First-principles data

Calculations on the reaction CH3CH(CH3)OH* → CH3CH(CH3)O* + H* on Ru(0001) precovered with 0.6 cymene per nm² (1.59 nm² cell, cymene: p-cymene) with optB88-vdW//rev-vdW-DF2 (remark: the same calculation in rev-vdW-DF2 missed its lab check on clean surfaces' barriers; the clean surface's cell may differ in width) yield a change in transition-state energy from the clean surface, with both energies relative to the gas of -0.02 eV. With optB88-vdW//rev-vdW-DF2, we obtain for the surface reaction Mo(CH2CHCHCH2)3_ads → Mo(CH2CHCHCH2)2(CH2CHCHCH)_ads + H_ads on Mo(110) with 9.1 × 10¹⁴ cm⁻² of preadsorbed NH (lateral cell area: 1.75 nm²) (remark: the same calculation in rev-vdW-DF2 missed its lab check on clean surfaces' barriers; the layer has a lower arrangement that the search missed; the barrier may be too low, as DFT didn't follow the whole path; it binds differently on the clean surface) a change in transition-state energy from the clean surface, with both energies relative to the gas of 5.45 eV. Calculations on Ir(CH2CHCH2)3(ads) → Ir(CH2CHCH2)2(CH2CCH2)(ads) + H(ads) on Ir(211) at an O precoverage of 7.7 nm⁻² (lateral cell area: 1.82 nm²) with rev-vdW-DF2 (remark: this method missed its lab check on clean surfaces' barriers; it binds differently on the clean surface) yield a change in transition-state energy from the clean surface, with both energies relative to the gas of 3.33 eV.